Pd2SnSb (space group P-6m2) by DFT-PBEsol -> ΔEf -0.51 eV/atom
La-Y-Al compound LaY2Al2 (space group Cmmm) by DFT (r2SCAN) -> ΔEf -0.31 eV/atom
calcium palladium phosphide CaPd2P2 (space group I4/mmm) by DFT (r2SCAN) -> ΔEf -0.93 eV/atom
KSr2NF2 (space group P-3m1) by r²SCAN+rVV10 -> ΔEf -2.41 eV/atom
strontium thallium bromide Sr7Tl6Br2 (space group Fm-3m) by r²SCAN+rVV10 -> ΔEf -0.73 eV/atom
Ti3Tc2C4 (space group R-3m) by DFT (r2SCAN) -> ΔEf -0.59 eV/atom
PdPtBi2 (space group P-3m1) by DFT (r2SCAN) -> ΔEf -0.29 eV/atom
KPdIO6 (space group P312) by r²SCAN+rVV10 -> ΔEf -0.78 eV/atom
YSBr (space group Pmmn) by rev-vdW-DF2 -> ΔEf -2.10 eV/atom
Na2AlBS4 (space group C2/c) by r²SCAN+rVV10 -> ΔEf -1.13 eV/atom
Ca-Pd-Zn compound CaPd2Zn (space group I4/mmm) by DFT (r2SCAN) -> ΔEf -0.56 eV/atom
La3Mg2Ag3Cd (space group Amm2) by DFT (r2SCAN) -> ΔEf -0.31 eV/atom